Computed values

According to PET-OMat-S (machine-learned potential), tetragonal Cr₂FePt₉ (P4/mmm) (remark: without LO-TO splitting) has a top optical phonon of 209 cm⁻¹.
At the hybrid DFT (HSE06) level, cubic Hf₄GaS₈ (F-43m) shows a bulk modulus of 39 GPa.